Task: estimate the PBEsol result for the (11-20) surface of HfSiC2 in P63mc (8.4 Å film).
Answer: surface energy σ 1.68 J/m²